According to PBEsol, of the electrons alone, at long wavelengths, monoclinic Ho$_{2}$MgTiO$_{6}$ in P2$_{1}$/m has a real part of the refractive index of 2.226 and a birefringence δ of 0.059.

At the r2SCAN, of the electrons alone, at long wavelengths level, rhombohedral SrThAs$_{2}$ in R$\bar{3}$m shows a real part of the refractive index of 3.324 and a birefringence δ of 0.365.

At the r2SCAN, of the electrons alone, at long wavelengths level, monoclinic Pb$_{2}$HgO$_{2}$Br$_{2}$ in C2/m shows a real part of the refractive index of 2.340 and a birefringence δ of 0.139.

At the r2SCAN, of the electrons alone level, trigonal LiRhSe$_{2}$ in P$\bar{3}$m1 shows a real part of the refractive index of 3.895 and a birefringence δ of 0.850.

According to r2SCAN, of the electrons alone, at long wavelengths, tetragonal Ba$_{2}$HfZrO$_{6}$ in P4/mmm has a real part of the refractive index of 2.101 and a birefringence δ of 0.000.

At the r2SCAN, of the electrons alone, at long wavelengths level, monoclinic Li$_{2}$ZnF$_{4}$ in C2/m shows a real part of the refractive index of 1.412 and a birefringence δ of 0.050.

At the r2SCAN, of the electrons alone, at long wavelengths level, perovskite KMgF$_{3}$ shows a real part of the refractive index of 1.420 and a birefringence δ of 0.000. Measurements on KMgF3 (Pm-3m) find a refractive index of 1.404 (at 632.8 nm).

At the r2SCAN, of the electrons alone, at long wavelengths level, monoclinic CsRb$_{2}$LuF$_{6}$ in Pc shows a real part of the refractive index of 1.441 and a birefringence δ of 0.004.

At the r2SCAN, of the electrons alone, at long wavelengths level, TlScOF2 in P4/mmm shows a real part of the refractive index of 2.039 and a birefringence δ of 0.141.

According to r2SCAN, of the electrons alone, at long wavelengths, BaTaO2N in P4mm has a real part of the refractive index of 2.325 and a birefringence δ of 0.120.

According to r2SCAN, of the electrons alone, at long wavelengths, rhombohedral Th$_{2}$GeN$_{2}$Se$_{2}$ in R$\bar{3}$m has a real part of the refractive index of 3.173 and a birefringence δ of 0.074.

According to r2SCAN, of the electrons alone, at long wavelengths, monoclinic TeCl in C2/m has a real part of the refractive index of 2.892 and a birefringence δ of 0.986.

At the PBEsol, of the electrons alone, at long wavelengths level, ScP2O6F in I-42d shows a real part of the refractive index of 1.651 and a birefringence δ of 0.047.

At the r2SCAN, of the electrons alone, at long wavelengths level, monoclinic Nd$_{2}$Ti$_{3}$O$_{9}$ in C2/m shows a real part of the refractive index of 2.378 and a birefringence δ of 0.022.

According to r2SCAN, of the electrons alone, at long wavelengths, trigonal K$_{2}$SnF$_{6}$ in P$\bar{3}$m1 has a real part of the refractive index of 1.435 and a birefringence δ of 0.012.

According to r2SCAN, of the electrons alone, at long wavelengths, CsGaO2 in P-62c has a real part of the refractive index of 1.653 and a birefringence δ of 0.042.

According to r2SCAN, of the electrons alone, at long wavelengths, monoclinic BaMg$_{3}$S$_{4}$ in Pm has a real part of the refractive index of 1.977 and a birefringence δ of 0.038.

According to r2SCAN, of the electrons alone, at long wavelengths, orthorhombic RuTe$_{2}$ has a real part of the refractive index of 4.208 and a birefringence δ of 0.434.

At the r2SCAN, of the electrons alone, at long wavelengths level, monoclinic Cd(IO$_{3}$)$_{2}$ in P2$_{1}$ shows a real part of the refractive index of 1.928 and a birefringence δ of 0.204.

According to r2SCAN, of the electrons alone, at long wavelengths, Mg6V4O13(AsO4)2 in C2/m has a real part of the refractive index of 1.902 and a birefringence δ of 0.135.

According to r2SCAN, of the electrons alone, at long wavelengths, monoclinic CaNbO$_{3}$(OH) in Pc has a real part of the refractive index of 2.051 and a birefringence δ of 0.180.

At the r2SCAN, of the electrons alone, at long wavelengths level, orthorhombic Na$_{6}$BiTeF in Cmcm shows a real part of the refractive index of 2.442 and a birefringence δ of 0.008.

According to r2SCAN, of the electrons alone, at long wavelengths, triclinic Pb$_{2}$(BO$_{3}$)F in P1 has a real part of the refractive index of 2.024 and a birefringence δ of 0.178.

At the r2SCAN, of the electrons alone, at long wavelengths level, orthorhombic CsLu$_{2}$F$_{7}$ in Cmmm shows a real part of the refractive index of 1.501 and a birefringence δ of 0.006.